DFT results

[r2SCAN+rVV10 shifted to the HSE06 gap] C13H8AuN3S2 [C2]: refractive index at 589 nm (along a) = 1.85, refractive index at 589 nm (perpendicular to the ab plane) = 2.18, refractive index at 589 nm (along b) = 2.21
[r2SCAN+rVV10 shifted to the HSE06 gap] Cs2KLuSb2 [Ibam]: refractive index at 589 nm (along a) = 2.81, refractive index at 589 nm (along b) = 3.04, refractive index at 589 nm (along c) = 3.18